## D019 WCo3 in P63/mmc, Zn substituting for Co, 1 in 18
DFT (r2SCAN) results
electronic density of states near the Fermi level (within about 0.4 eV): 0.643 states/eV per atom
degree of spin polarisation around E_F: 2.70 %
total spin moment m_s of the cell: 7.053 Bohr magnetons
largest atomic spin magnetic moment: 0.803 Bohr magnetons